Within DFT-PBEsol, the (010) surface of Sc2Pt3Si2 (Pbam) (13.0 Å film) is found to have a work function of 3.7 eV.